Compound	Space group	Method	Result
La9BiP6S2	P-3m1	r2SCAN	average volume per atom 28 Å3/atom
CuVF5	C2/c	r2SCAN	net spin moment 0.0 μ_B/atom